Simulation summary

With r²SCAN+rVV10, we obtain for ruthenium-99 Mössbauer spectra of gold ruthenium chloride (Au2RuCl6) (C2/c) a δ(Ru) relative to metallic Ru of -0.44 mm/s, a ruthenium nuclear quadrupole coupling e²Qq of 1.03 mm/s, a main component V_zz of the EFG tensor at Ru of 13.3 ×10²¹ V/m² and an EFG asymmetry (Ru) of 0.03.

With r²SCAN, we obtain for CaAuGaAl (C2/m) a L* value of 79, a CIELAB a* of 2, a b* (CIELAB color) of -1 and a chroma C* of 2.

Calculations on C17H15BrO4 (P-1) with r²SCAN+rVV10 yield a C–H nearest-neighbor distance of 1.08 Å, a C–O nearest-neighbor distance of 1.21 Å, a shortest C–C distance of 1.39 Å and a C–Br nearest-neighbor distance of 1.90 Å.

Calculations on AuTe2Cl (Cmcm) with r²SCAN+rVV10 yield a ⟨V_Bader⟩(Au) of 23.7 Å3, a ⟨V_Bader⟩(Te) of 28.0 Å3 and a ⟨V_Bader⟩(Cl) of 26.9 Å3.